Q: What does RPBE give for CdSe (space group F4̄3m, cubic) (pure shear stress on the (111) plane in the [11̄0] direction)?
A: The true shear stress (at 38.5% shear strain) is 2.51 GPa, the true shear stress (at 40.2% shear strain) is 2.45 GPa and the true shear stress (at 42% shear strain) is 2.34 GPa.

Task: estimate the RPBE result for Re (space group P6₃/mmc, hexagonal) (pure shear stress on the (0001) plane in the [11̄00] direction) (remark: in r2SCAN the structure is unstable, or nearly so, even before it's strained).
Answer: true shear stress (at 8.8% shear strain) 10.1 GPa, true shear stress (at 9.2% shear strain) 9.87 GPa, true shear stress (at 9.6% shear strain) 9.40 GPa and true shear stress (at 10.5% shear strain) 8.63 GPa

Task: estimate the DFT-r2SCAN result for NNb (space group Fm3̄m, cubic) (pure shear stress on the (111) plane in the [1̄1̄2] direction) (remark: in r2SCAN the structure is unstable, or nearly so, even before it's strained).
Answer: true shear stress (at 21% shear strain) 21.9 GPa, true shear stress (at 24.5% shear strain) 23.8 GPa, true shear stress (at 28% shear strain) 25.0 GPa, true shear stress (at 29.9% shear strain) 25.2 GPa, true shear stress (at 31.5% shear strain) 25.1 GPa and true shear stress (at 33.2% shear strain) 24.5 GPa

Q: What does RPBE give for Si₂Zr (space group Cmcm, orthorhombic) (C49 (axes c < a < b), (010)-plane shear along [001], relaxed shear with all other stresses zero)?
A: The true shear stress (at 1.4% shear strain) is 1.41 GPa, the true shear stress (at 3.5% shear strain) is 3.53 GPa, the true shear stress (at 7% shear strain) is 6.97 GPa, the true shear stress (at 10.5% shear strain) is 10.1 GPa, the true shear stress (at 14% shear strain) is 12.6 GPa and the true shear stress (at 17.5% shear strain) is 13.6 GPa.

Q: What does DFT-PBEsol give for OZn (space group P6₃mc, hexagonal) (wurtzite-type, shear along [11̄00] on (0001) superimposed on a constant 4 GPa hydrostatic pressure, other stresses relaxed, stress and strain excluding the hydrostatic preload)?
A: The true shear stress (at 1.4% shear strain) is 0.47 GPa, the true shear stress (at 3.5% shear strain) is 1.16 GPa, the true shear stress (at 7% shear strain) is 2.28 GPa, the true shear stress (at 10.5% shear strain) is 3.34 GPa, the true shear stress (at 14% shear strain) is 4.30 GPa and the true shear stress (at 17.5% shear strain) is 5.12 GPa.

Task: estimate the rev-vdW-DF2 result for BN (space group P6₃/mmc, hexagonal) (layered hexagonal structure, (0001)[21̄1̄0] shear, other stresses relaxed).
Answer: true shear stress (at 1.4% shear strain) 0.08 GPa, true shear stress (at 3.5% shear strain) 0.18 GPa, true shear stress (at 7% shear strain) 0.32 GPa, true shear stress (at 8.8% shear strain) 0.35 GPa, true shear stress (at 10.5% shear strain) 0.36 GPa and true shear stress (at 12.2% shear strain) 0.36 GPa

Q: What does DFT-PBEsol give for Si (space group P63/mmc) (hexagonal-diamond structure, in shear on (10-10) along [-12-10], other stresses relaxed)?
A: The true shear stress (at 21% shear strain) is 8.34 GPa, the true shear stress (at 24.5% shear strain) is 8.29 GPa and the true shear stress (at 28% shear strain) is 7.71 GPa.

Q: What does DFT-PBEsol give for CW (space group P6̄m2, hexagonal) (WC-type, (112̄2)[112̄3̄] shear, other stress components relaxed)?
A: The true shear stress (at 1.4% shear strain) is 4.44 GPa, the true shear stress (at 3.5% shear strain) is 11.0 GPa, the true shear stress (at 7% shear strain) is 21.2 GPa, the true shear stress (at 10.5% shear strain) is 30.5 GPa, the true shear stress (at 14% shear strain) is 38.8 GPa and the true shear stress (at 17.5% shear strain) is 46.0 GPa.

Q: What does RPBE give for BeSe (space group F4̄3m, cubic) (pure shear stress on the (111) plane in the [112̄] direction)?
A: The true shear stress (at 1.4% shear strain) is 0.61 GPa, the true shear stress (at 3.5% shear strain) is 1.47 GPa, the true shear stress (at 7% shear strain) is 2.78 GPa, the true shear stress (at 10.5% shear strain) is 3.93 GPa, the true shear stress (at 14% shear strain) is 4.92 GPa and the true shear stress (at 17.5% shear strain) is 5.76 GPa.

Q: What does DFT-r2SCAN give for HfSi₂ (space group Cmcm, orthorhombic) (C49 (axes c < a < b), (100)-plane shear along [001], relaxed shear with all other stresses zero) (remark: past the first instability in r2SCAN)?
A: The true shear stress (at 14% shear strain) is 15.1 GPa, the true shear stress (at 17.5% shear strain) is 16.9 GPa, the true shear stress (at 21% shear strain) is 17.8 GPa, the true shear stress (at 24.5% shear strain) is 18.0 GPa and the true shear stress (at 28% shear strain) is 17.4 GPa.

Task: estimate the RPBE result for O₂Ti (space group P4₂/mnm, tetragonal) (rutile-type lattice, shear plane (001), shear direction [010], with relaxation of all other stresses).
Answer: true shear stress (at 1.4% shear strain) 1.54 GPa

Q: What does DFT-PBEsol give for an ordered substitutional alloy with Al occupying 1/8 of the In sites in InP (space group F4̄3m, cubic) (cell formula In₇AlP₈, SG F4̄3m, charge 0, shear plane (111), shear direction [112̄], other σ_ij = 0)?
A: The true shear stress (at 21% shear strain) is 3.60 GPa, the true shear stress (at 24.5% shear strain) is 3.86 GPa, the true shear stress (at 28% shear strain) is 4.04 GPa, the true shear stress (at 31.5% shear strain) is 4.12 GPa, the true shear stress (at 35% shear strain) is 4.10 GPa and the true shear stress (at 38.5% shear strain) is 3.92 GPa.